According to r2SCAN+D3(BJ), the magnesium cadmium beryllium selenide MgCdBe2Se4 [P3m1] has an atomic volume of 21.7 A^3/atom. At the DFT-PBEsol level, the tantalum platinum silicide TaPtSi [F-43m] shows a min. optical phonon freq. at Γ (imag. as negative) of 170.1 cm^-1. According to GW (G0W0@PBEsol), Ag2PbSiO4 [I-4] (at a pressure of 16 GPa) has a theoretical minimum direct band gap of 2.082 eV. According to DFT-PBEsol, the scandium indium gallium oxide Sc2InGaO6 [R3] (-0.75% strain applied along the [11-20] axis) has an atomic volume of 11.4 A^3/atom.